Calculated properties

Ca2IrRhGa [C2, No. 5]; HSE12s; theoretical band gap 0.00 eV
BaIrPdO6 [P312], (11-20) surface, 5.2 Å film; r2SCAN; magnetization M 0.10 μB per atom
TaRuPt2 [P4/mmm, No. 123], neutral O interstitial, 32-atom supercell, elemental reference states; OFR2 (remark: doubtful: it includes the strain energy of another functional's geometry); E_form 0.44 eV
Ga8TeSe3S4 [P1, No. 1], Br substituting for Se (site 2 of 3), 1 out of 6; r²SCAN+D3(BJ); cell length a 3.719 angstrom; lattice parameter b 6.419 angstrom; unit-cell parameter c 16.46 angstrom; avg. dopant–NN distance (3 neighbors) 2.718 angstrom; relative change in mean atomic volume 0.215 %
LaNiAl4Ge2(10-10) [R-3m, No. 166], t_film = 5.9 Å; HSE06; electron work function 4.08 eV
SnGe5 [Pmm2, No. 25]; r2SCAN; cell length a 4.116 angstrom; lattice parameter b 12.38 angstrom; unit-cell parameter c 5.836 angstrom
Co2Hf3Ge4 [C2/m, No. 12], Ga substituting for Ge (3-fold site), 1 out of 16; PBEsol+DMFT; highest long-lived on-site d-electron moment in the paramagnetic (PM) phase 0.312 Bohr magnetons; largest equal-time local magnetic moment of any d shell 1.408 Bohr magnetons
CsBiN(110) [C2/m, No. 12], t_film = 9.2 Å; r²SCAN+SOC; surface formation energy 0.19 J/m^2
Ni2MoGe3(110) [Pmc2_1, No. 26], t_film = 9.8 Å; r2SCAN; electron work function 4.72 eV
Nb4Cu3 [Cmmm]; WC; density of states within about 0.4 eV of the Fermi energy 0.911 states/eV per atom
Sr2CoTcO6(100) [I4/m, No. 87], t_film = 5.5 Å; r2SCAN (remark: not the ground state); ionization potential (IP) 4.14 eV
Nb14VPt [P4/mmm, No. 123], Mo substituting for Nb (site 1 of 5), 1 out of 28; LDA; density of states within about 0.4 eV of the Fermi energy 1.066 states/eV per atom
A15 Mo3Pt, Ni substituting for Pt, 1 out of 8; SCAN+rVV10 (remark: doubtful: it includes the strain energy of another functional's geometry); substitutional energy 0.93 eV
BaNiSi(101) [P4/nmm, No. 129], t_film = 11.1 Å; r2SCAN; surface formation energy 0.71 J/m^2
KTcO3 [P2_1/m, No. 11], neutral missing O atom (4-fold site), 30 atoms per supercell; HISS+SOC; theoretical widest DOS gap near the Fermi level E_F 3.217 eV; theoretical E_gap (HOMO-LUMO) 3.217 eV
Ta3Nb4C2N5 [P3m1], S substituting for N (site 1 of 5), 20% S; HSE06; density of states within about 0.4 eV of the Fermi energy 0.275 states/eV per atom
InMnF3(100) [Ama2, No. 40], t_film = 6.1 Å; HSE06 (remark: not the ground state); theoretical band gap 3.76 eV
Pb3S2Se(010) [P2_1/m, No. 11], t_film = 12.0 Å; r²SCAN+rVV10 (remark: doubtful: it includes the strain energy of another functional's geometry); surface formation energy 0.31 J/m^2
MgAg2GeS4 [I-4, No. 82], P substituting for S, 1 out of 16; optB86b-vdW; M_tot per cell 0.998 Bohr magnetons; maximum site-projected spin moment 0.216 Bohr magnetons
Ba3SrS2H4 [Cm, No. 8]; PBEsol; directionally averaged hole effective mass (harmonic mean) 0.586 m₀; arithmetic mean of the Voigt and Reuss shear moduli 21.44 GPa; E_VRH 54.26 GPa; maximum zone-centre vibrational frequency of the computational cell 807.2 cm^-1; mixing energy relative to Ba2SH2 and Sr2SH2 in the P-3m1 structure 9.228 meV atom⁻¹; ν_VRH 0.265
Sc6InS4 [P2_1/m, No. 11], neutral In-on-S antisite defect (site 2 of 2), 44 atoms per supercell; PBEsol; density of states within about 0.4 eV of the Fermi energy 0.553 states/eV per atom
Co2AgCu3 [P3m1, No. 156], Ni substituting for Cu (next to 3 Ag and 9 Cu), Ni doping level: 16.7%; r²SCAN+rVV10; density of states within about 0.4 eV of the Fermi energy 0.554 states/eV per atom; near-E_F spin polarization -42.89 %; M_tot per cell 7.537 Bohr magnetons; maximum site-projected spin moment 1.941 Bohr magnetons
SrPbHf2O6 [Amm2], In substituting for Pb, 1 in 4; HSE06; cell length a 4.130 angstrom; lattice parameter b 8.223 angstrom; unit-cell parameter c 8.229 angstrom; avg. dopant–NN distance (4 neighbors) 2.269 angstrom; relative change in mean atomic volume -0.270 %
Co3Si, (100) film, about 8 Å thick, with Rh for the outermost Co; PBEsol+DMFT; theoretical band gap 0.00 eV